DFT results

GGA-PBEsol run on LiZrIrGe (space group F-43m) finished: bulk modulus = 162 GPa